{"compound": "Ag4PaF10", "space_group": "I4/m", "method": "r2SCAN meta-GGA", "avg. Bader vol. (Ag) [Å3]": 18.0, "avg. Bader vol. (Pa) [Å3]": 14.8, "avg. Bader vol. (F) [Å3]": 13.3}
{"compound": "SrZrBi2", "space_group": "R-3m, rhombohedral", "method": "r2SCAN+rVV10", "average imaginary part of the interband relative permittivity (800–2500 nm)": 19}
{"compound": "Tl2NpCl4F2", "space_group": "C2/m", "method": "r2SCAN+rVV10", "calculated minimum direct band gap [eV]": 1.79, "calculated SOC-corrected band gap [eV]": 1.62}
{"compound": "YbZrSi2O7", "space_group": "C2, monoclinic", "method": "r2SCAN meta-GGA", "nearest-neighbour Si–O distance [Å]": 1.62, "nearest-neighbour Zr–O distance [Å]": 2.09, "nearest-neighbour Yb–O distance [Å]": 2.28}